Calculated properties

- amorphous InGaZnO4, In atom (with a share of the trapped electrons; neighbours O at 2.19, 2.33, 2.37 and 2.40 Å; nearest metal Zn at 2.68 Å; 2.04 Å from the defect) at an O vacancy holding one H (charge -1; as H on metal; the missing O was bonded to 1 In, 1 Ga and 2 Zn; nearest metals Ga at 2.0 Å, In at 2.1 Å, Zn at 2.3 Å, Zn at 2.4 Å and In at 3.6 Å): r²SCAN (remark: a learned potential made the glass; it may ionize in a larger cell; metals trap two of the electrons, and in HSE06 such forms are almost never as stable as charge +1) gain of s electrons in the atom's sphere (relative to the same atom without the defect) 0.29
- rearranged form of α-cristobalite SiO2(101) with NH2, after replacing 0.6 NH2 per nm² by Cl, reaction NH2(surface) + HCl(g) → Cl(surface) + NH3(g), 1.63 nm² surface cell: RPBE//r²SCAN+rVV10 (remark: not checked against measurements; the surface is metastable, as it has a lower form) mean reaction energy (from zero up to this coverage) -0.31 eV
- In-Ga-O in the amorphous phase (In:Ga at. ratio 3:1), In atom (bonded to 6 O at 2.05 to 2.42 Å), defect-free quenched configuration #3: r²SCAN with semicore states (remark: such values missed their lab check, which had only other elements; a learned potential made the glass) quadrupole coupling C_Q of ¹¹⁵In -384 MHz
- amorphous HfO2 with 6.7 OH per nm², reaction O-H* + Hf(NEtMe)4 → O-Hf(NEtMe)3* + HNEtMe (Hf(NEtMe)4 = tetrakis(ethylmethylamido)hafnium) at a full inhibitor layer of acetylacetone (enol) (bound by Hacac + OH* → C5H7O2* + H2O; 3.3 per nm²), 1.19 nm² cell: ωB97M-V//r²SCAN+rVV10 (remark: not checked against measurements; a surface atom is drawn up, over an unknown barrier; an unconfirmed saddle; one patch of a glass that a learned potential made) transition-state energy (relative to the separated reactants) 1.07 eV, shift of the transition-state energy by the inhibitor (inhibited less uninhibited surface, each at its best site) 3.32 eV